Calculated properties

We ran transition-state theory on rev-vdW-DF2//r2SCAN+rVV10 on the reaction O-H* + MoOF4 → O-MoOF3* + HF at a full inhibitor layer of acetylacetone (enol) (bound by Hacac + OH* → C5H7O2* + H2O; 3.6 per nm²), less one molecule per cell, on amorphous Al2O3 with 7.2 OH per nm² (1.11 nm² cell, gas at 10 Pa) (remark: not checked against measurements; one patch of a glass that a learned potential made; the slab has a lower form; with estimated vibrations) and found that its Arrhenius activation energy of desorption of the gaseous product (400 °C) is 0.27 eV and its log10 of the rate constant of desorption of the gaseous product in s⁻¹ (400 °C) is 12.2. We ran PBEsol on the band of the symmetric Si-H stretch of SiH3 bonded to Ge (2 modes per cell) at the reacting site after the step Si2H6(g) → SiH3* + SiH3* (at neighbouring atoms of two dimers in one row (bare Ge and bare Ge)) on otherwise H-covered Si(001)-2×1 (2.4 nm² cell) (remark: the product may have lower forms) and found that its mean length of the stretching bonds is 1.500 Å. When a substitutional fluorine impurity (F_O) in amorphous In-Ga-Zn-O of composition In:Ga:Zn = 2:1:3 (at an O site originally bonded to In at 2.10 Å, In at 2.10 Å, Zn at 2.17 Å, In at 2.26 Å, Fermi level at the conduction band minimum, against ½F2 and ½O2) is calculated with r²SCAN (remark: a learned potential made the glass; not checked against measurements; one site in one model; in a larger cell the conduction band may take its electrons), the formation energy (charge -1) is 1.27 eV. When a 5-layer stack of GaSe in AbbA BccB AbbA BccB AbbA stacking (sites lettered from the bottom, anions in capitals) is calculated with r2SCAN+rVV10 (remark: not checked against measurements), the mean electrostatic potential at layer 2's atoms minus layer 1's (from the bottom) is -11.2 mV, the electron transfer upward from layer 1 to layer 2 is 0.61 ×10¹² cm⁻², the mean electrostatic potential at layer 3's atoms minus layer 2's (from the bottom) is 20.1 mV, the electron transfer upward from layer 2 to layer 3 is -0.70 ×10¹² cm⁻², the mean electrostatic potential at layer 4's atoms minus layer 3's (from the bottom) is -20.1 mV and the electron transfer upward from layer 3 to layer 4 is 0.70 ×10¹² cm⁻². When the iron–rhodium neutral-atom pair in isolation (lowest electronic state found, spin-unrestricted) is calculated with scalar-relativistic CCSD(T) (remark: unlike r2SCAN's), the net number of unpaired spins (0.9 Å apart) is 1 and the net number of unpaired spins (1.4 Å apart) is 1. We ran transition-state theory on rev-vdW-DF2//r2SCAN+rVV10 on HfCl4 adsorbed on a full inhibitor layer of butanethiol (bound by BuSH + OH* → C4H9S* + H2O; 3.0 per nm²), less one molecule per cell, on hydroxylated m-ZrO₂(-111) with 4.5 bridging OH/nm² (1.33 nm² cell) (remark: not checked against measurements; with estimated vibrations) and found that its Arrhenius activation energy of molecular desorption (250 °C) is 2.25 eV, its log10 of the rate constant of molecular desorption in s⁻¹ (150 °C) is -9.5, its log10 of the rate constant of molecular desorption in s⁻¹ (250 °C) is -4.3 and its log10 of the rate constant of molecular desorption in s⁻¹ (350 °C) is -0.9. When interstitial Li in h-BN in P63/mmc is calculated with DD-RSH-CAM (remark: a lower state may be missing; this method missed its lab check on levels), the emission width at 300 K (hole capture at charge 0) is 0.80 eV. We ran PBEsol ΔSCF on r2SCAN geometries on Au in an interstitial position (Auᵢ) in m-HfO₂ (charge +3, atom: Au with 4 O at 1.98 to 1.99 Å and 2 Hf at 2.64 Å, part of the defect) (remark: such values missed their lab check, which had only other elements; the frozen core may make Au's shifts too large; less sure, as charge may have moved towards the hole) and found that its core-level Au 4f binding-energy shift (relative to Au on Hf's site at charge -3) is 4.33 eV. When the gas-phase electron–ZrCl(OH)₂ collision process yielding the Zr(OH)₂⁺ fragment ion, a neutral Cl atom and 2 free electrons is calculated with CCSD(T)//ωB97X-D3(BJ) (remark: not checked against measurements), the thermochemical threshold energy at 0 K is 11.63 eV. When the aqueous cleavage of the Si-O bond of Si(OH)3-OSi(OH)3 (a cluster model of SiO2) by HF with H3O⁺ (3 further explicit waters, etchant at 1 mol/L, its parts already together, an alternative to the lowest path found, associative path) is calculated with DLPNO-CCSD(T)/CBS//B3LYP-D4 plus ωB97M-V/SMD solvation (remark: this method missed its lab check), the Gibbs energy barrier at 25 °C (largest rise from the reactants or any minimum reached first) is 66.4 kJ/mol. When an O atom (bonded to 1 Al at 1.80 Å, 1 W at 2.01 Å and 1 Zr at 2.20 Å; bonded to the added Al; 1.9 Å into the orthorhombic Hf0.5Zr0.5O2 from the electrode's outer plane that the polarization points towards) at Al on Zr's site (3.1 Å into the orthorhombic Hf0.5Zr0.5O2 from the electrode's outer plane that the polarization points towards) in a stack of W(001)/o-Hf₀.₅Zr₀.₅O₂/W(001) capacitor with an excess of 6.0 O/nm² is calculated with PBEsol ΔSCF on r2SCAN geometries (remark: atoms' shifts narrowly missed their lab check; one small model of the interface; the stack has a lower, rebuilt form), the core-level O 1s binding-energy shift (relative to the same atom without the defect) is -0.83 eV, the initial-state part of the O 1s shift (relative to the same atom without the defect) is -1.11 eV and the final-state (screening) part of the O 1s shift (relative to the same atom without the defect) is 0.28 eV. We ran r2SCAN+rVV10 on the reaction Mo(CO)6 → Mo(CO)6* (between the inhibitors) at a full inhibitor layer of trimethylamine (bound by NMe3 → C3H8N* + ½ H2; 3.3 per nm²) on bare Mo(110) (1.54 nm² cell) (remark: not checked against measurements) and found that its reaction energy (from the separated reactants to the adsorbed products) is -2.49 eV.